With PET-OMAD-S (machine-learned potential), we obtain for Al<sub>5</sub>As<sub>2</sub>BiP<sub>2</sub> in R3m (-0.5% isotropic strain within the (0001) plane) (remark: without LO-TO splitting) a highest zone-center phonon frequency of 434 cm⁻¹. With SevenNet-0+D3(BJ) (machine-learned potential), we obtain for BiS<sub>3</sub>Sb in Pmn2<sub>1</sub> (in the unit cell of BiSbSe<sub>3</sub>) (remark: without LO-TO splitting) a highest zone-center phonon frequency of 288 cm⁻¹.